DFT results

Q: What does PET-MAD-S 1.6 (machine-learned potential) give for CdF4Zn (Cmmm, No. 65)?
A: The heat of formation is -2.53 eV atom⁻¹.

Q: What does DFT (PBEsol) give for Ni3Pd3Si2 (Pmmm, No. 47)?
A: The heat of formation is -0.44 eV atom⁻¹.

Task: estimate the LAK result for Hf2O10Ta3 (C2/m, No. 12) (remark: doubtful: it includes the strain energy of another functional's geometry).
Answer: heat of formation -3.05 eV atom⁻¹

Task: estimate the LAK result for NiPd2Si6 (I4/mmm, No. 139) (remark: doubtful: it includes the strain energy of another functional's geometry).
Answer: heat of formation -0.01 eV atom⁻¹